| Crystal | System | Method | Remark | Result |
|---|---|---|---|---|
| S-substituted polar orthorhombic Hf0.5Zr0.5O2 (Pca2_1) with S on 6.25% of the anion sites | stress-free, one quasi-random Hf16Zr16O60S4 cell, uniform polarization reversal with oxygen crossing the cation planes, through Pbcm | HSE06 on r2SCAN+rVV10 geometries | not checked against measurements | switching barrier 83.1 meV per formula unit |
| amorphous Ga-Zn oxide (Ga:Zn = 1:2) | Zn atom (with a share of the trapped electrons; neighbours O at 1.98, 2.10 and 2.16 Å; nearest metal Zn at 2.37 Å; 3.68 Å from the defect) at interstitial H (charge -1; as a hydroxyl; nearest metals Ga at 2.3 Å, Zn at 2.4 Å, Ga at 2.6 Å, Ga at 2.7 Å and Zn at 2.8 Å) | r2SCAN | not checked against measurements; a learned potential made the glass; it may ionize in a larger cell; metals trap two of the electrons, and in HSE06 such forms are almost never as stable as charge +1; without the cell's charged background, about 0.2 eV higher per unit of positive charge; with the core hole its sign may differ | initial-state Zn 1s binding-energy shift (relative to its element's mean in the defect-free film) 0.16 eV; initial-state Zn 1s binding-energy shift (relative to the same atom without the defect) -0.27 eV |
| elementary step CH3CH(CH3)OH* + * → CH3C(CH3)OH* + H* on Pt(111) | - | rev-vdW-DF2 | further bonds break past the saddle | C-H distance in the transition state (breaking bond) 1.92 Å; magnitude of the transition state's imaginary frequency (rigid slab) 189 cm-1; net Bader charge on the adsorbate in the transition state 0.50 e; zero-point correction to the forward barrier -0.21 eV |
| reaction Ni(CH2CHCH2)(Cp)* → Ni(cyclo[CCHCHCHCH])(CH2CHCH2)* + H* on Ni-terminated δ-Ni2Si(100) (axes b < a < c) precovered with 7.6 H per nm² | 1.05 nm² cell | harmonic transition-state theory on r2SCAN+rVV10//rev-vdW-DF2 | the same calculation in rev-vdW-DF2 missed its lab check on clean surfaces' barriers; the layer rearranges into a higher form than its reference, and a lower one may exist; an adsorbate's ring lies on the surface, and has nearly left its metal; DFT didn't follow the whole path; may be too fast, as any rise to the separated fragments isn't counted | log10 of the forward rate constant in s⁻¹ (200 °C) 1.0; log10 of the forward rate constant in s⁻¹ (300 °C) 3.2; log10 of the forward rate constant in s⁻¹ (400 °C) 4.8 |
| bare monoclinic HfO2(-111) slab | one impact of a neutral 25 eV Ar atom, incident at 30° from the normal, on a line that passes 1.97 Å from O 1.0 Å below the top and 0.48 Å from Hf 1.5 Å below the top, slab at 0 K, depths below the host's highest atom, negative above it | r2SCAN molecular dynamics | one trajectory, not a mean | distance from the projectile to its nearest atom (at 37.4 fs) 1.62 Å; distance from the projectile to its nearest atom (at 41.6 fs) 1.75 Å; distance from the projectile to its nearest atom (at 59.2 fs) 3.01 Å; distance from the projectile to its nearest atom (at 67.3 fs) 3.57 Å; distance from the projectile to its nearest atom (at 75.4 fs) 4.02 Å; distance from the projectile to its nearest atom (at 91.6 fs) 4.72 Å |
| *CH2NC → *CH2 + *CN on the Si-terminated (110) facet of Mo5Si3 | - | rev-vdW-DF2 | this method missed its lab check | activation barrier from the adsorbed reactant 1.17 eV |
| gas-phase ligand exchange Rh(C2H4)2(acac) + SiH3N(CH3)2 → Rh(N(CH3)2)(C2H4)2 + SiH3OC(CH3)(CHC(CH3)(O)) | acac: acetylacetonate | PW6B95-D3(BJ)//ωB97X-D3(BJ) | not checked against measurements | transition-state enthalpy at 298 K (relative to the separated reactants, singlet path, step 1 of 2) 50.6 kJ/mol |
| MeCp-covered Rh(100) | 1.82 nm² cell | r2SCAN+rVV10//rev-vdW-DF2 | not checked against measurements | mean formation energy per adsorbate (0.6 per nm², against CH4(g) and H2(g)) 4.02 eV; mean formation energy per adsorbate (1.1 per nm², against CH4(g) and H2(g)) 4.05 eV; mean formation energy per adsorbate (1.7 per nm², against CH4(g) and H2(g)) 4.10 eV; mean formation energy per adsorbate (2.2 per nm², against CH4(g) and H2(g)) 4.13 eV; mean formation energy per adsorbate (2.8 per nm², against CH4(g) and H2(g)) 4.23 eV |
| one Cr atom on free-standing pristine monolayer 1H-MoS2, at 4% biaxial tension | - | rev-vdW-DF2 on r2SCAN+rVV10 geometries | the same calculation in r2SCAN+rVV10 missed its lab check | binding energy (at its deepest site, against the free atom, positive if bound) 1.78 eV; energy relative to the free atom (at the transition state for passing through) -0.44 eV |
| the gas-phase protolysis Sc(MeCp)3 + HCOOH → Sc(HCOO)(MeCp)2 + MeCpH | MeCpH: 1-methylcyclopentadiene | transition-state theory with Eckart tunneling on ωB97M-V//ωB97X-D3(BJ) | this method missed its lab check on rates; overstated, as the saddle lies below the reactants | log10 of the rate constant in cm³ molecule⁻¹ s⁻¹ (100 °C, high-pressure limit) -9.7; log10 of the rate constant in cm³ molecule⁻¹ s⁻¹ (200 °C, high-pressure limit) -10.6; log10 of the rate constant in cm³ molecule⁻¹ s⁻¹ (300 °C, high-pressure limit) -11.3; log10 of the rate constant in cm³ molecule⁻¹ s⁻¹ (400 °C, high-pressure limit) -11.8 |
| rearranged fluorinated h-La2O3(0001) (with F) plus 6.7 nm⁻² of adsorbed HF | 1.20 nm² cell | r2SCAN+rVV10 | a rebuilt layer, which a real surface needn't reach; from a provisional projection | mean ICOHP of the intact back bonds to La before the modification (surface O bonded to 1 H of the added atoms) -4.11 eV; mean ICOHP of the intact back bonds to La after the modification (surface O bonded to 1 H of the added atoms) -3.10 eV |
| rutile TiO2 codoped with 1 B_Ti and 1 Ta_Ti per 16 f.u. | lowest arrangement found, stress-free, space group P1, the ideal rutile cell's axes a ≤ b | PBEsol | the same calculation in PBEsol on the r2SCAN+rVV10 structure missed its lab check; the rutile cell can't hold a distortion that may lower it | optical permittivity along a 6.64; optical permittivity along b 6.72; optical permittivity along c 7.84 |